First-principles data

r²SCAN gives CrBiTe2 (space group R-3m) an electronic density of states near the Fermi level (within about 0.4 eV) of 0.298 states/eV per atom and a largest single-site spin moment (m_max) of 3.182 μB. HSE06 gives Sr3MnFeO7 (space group I4mm) an electronic density of states near the Fermi level (within about 0.4 eV) of 0.062 states/eV per atom, a spin polarization ratio near the Fermi energy of 99.94 % and a largest single-site spin moment (m_max) of 3.536 μB. optB88-vdW predicts that ordered Mo0.5W0.5Pt2Si3 (space group #6) (-1% biaxial strain in the (001) plane) has an electronic density of states near the Fermi level (within about 0.4 eV) of 0.220 states/eV per atom. optB88-vdW gives Fe2Cr3O8 (space group #160) an electronic density of states near the Fermi level (within about 0.4 eV) of 0.727 states/eV per atom, a spin polarization ratio near the Fermi energy of 20.90 % and a largest single-site spin moment (m_max) of 3.666 μB.